First-principles data

reaction of [AsO2(OH)2]⁻ with H4SiO4 in water to give [AsO2(H3SiO4)(OH)]⁻ and H2O, ligand, in any protonation state: silicate
functional: ωB97M-V/C-PCM//B3LYP-D4 with no outer waters
remark: not checked against measurements, and ωB97M-V/SMD's mean absolute error on binding constants is 8.1 log units
log10 of the equilibrium constant at 25 °C: 0.8

amorphous InGaZnO4, In atom (neighbours O at 2.13, 2.16, 2.17, 2.17, 2.18 and 2.20 Å; nearest metal In at 3.09 Å; 4.69 Å from the defect) at an O vacancy (charge +1; the missing O was bonded to 3 In and 1 Ga; nearest metals In at 2.0 Å, In at 2.1 Å, In at 2.4 Å, Ga at 2.4 Å and Ga at 2.9 Å)
functional: r²SCAN
remark: not checked against measurements; a learned potential made the glass; this method's Ga and In couplings were 30 to 70% too small in two measured radicals; the isotropic part lacks core polarization; this form is never the stable one in HSE06
isotropic ¹¹⁵In hyperfine coupling: 102 MHz
principal ¹¹⁵In hyperfine value (smallest in size): 98.0 MHz
principal ¹¹⁵In hyperfine value (middle in size): 99.0 MHz
principal ¹¹⁵In hyperfine value (largest in size): 107 MHz

N on O's site in amorphous In-Ga-Zn oxide (In:Ga:Zn = 1:3:2), at an O site originally bonded to Ga at 1.79 Å, Zn at 1.94 Å, Zn at 2.10 Å, In at 2.41 Å
functional: DD-PBE0
remark: a learned potential made the glass; not checked against measurements, and a related check on crystals missed; a single hole may be bound too weakly; one site in one model; includes a lasting rearrangement of the glass
transition level below conduction band (+1/0): 1.31 eV
transition level above valence band (+1/0): 2.65 eV

2H-MoSe2 (space group P63/mmc) with As replacing 1.56% of the Se atoms (5.0×10²⁰ cm⁻³), charge-neutral periodic doped supercell of the layered bulk, at the pristine r2SCAN+rVV10 lattice parameters
functional: r2SCAN+rVV10
remark: not checked against measurements; rough, as the carriers share unlike valleys
mean linear lattice strain if the cell were freed: -0.125 %
lattice strain along c if the cell were freed: -0.646 %
lattice strain perpendicular to c if the cell were freed: 0.136 %
linear lattice strain per dopant density: -2.48 Å³
calculated change in the band gap from the dopants' lattice strain alone: -0.035 eV

Mg-doped wurtzite ZnO with Mg on 33.3% of cation sites, (0001) film, equibiaxial strain -3%, one SQS realization (Zn32Mg16O48), single polarization domain
functional: r²SCAN
remark: not checked against measurements
piezoelectric constant e33: 0.99 C/m²
piezoelectric constant e31: -0.77 C/m²
piezoelectric constant e15: -0.61 C/m²
piezoelectric constant e31,f of a clamped film: -1.20 C/m²

Cl-covered Si(001)-2×1, reaction AsH3(g) + Cl* → AsH2* + HCl(g) (exchange with a surface group; the two bonds swap partners) at a surface Ge atom next to Si, 2.36 nm² cell
functional: rev-vdW-DF2//r2SCAN+rVV10
remark: not checked against measurements; includes a rearrangement after desorption
desorption energy of the gaseous product: -0.17 eV

gaseous Ru(OAc)3⁺, triplet, cation of: tris(acetato)ruthenium
functional: ωB97X-D3(BJ)
shortest Ru-O distance (center to ligand): 1.957 Å
longest Ru-O distance (center to ligand): 2.058 Å
smallest O-Ru-O angle: 65 degrees
largest O-Ru-O angle: 166 degrees

isolated neutral Ar–Mo atom pair, zero of energy at infinitely separated atoms, lowest electronic state obtained
functional: scalar-relativistic CCSD(T)
remark: not checked against measurements
interaction energy (0.8 Å apart): 311.3 eV
interaction energy (0.9 Å apart): 194.7 eV
interaction energy (1 Å apart): 124.9 eV
interaction energy (1.1 Å apart): 83.31 eV
interaction energy (1.2 Å apart): 56.29 eV
interaction energy (1.3 Å apart): 38.34 eV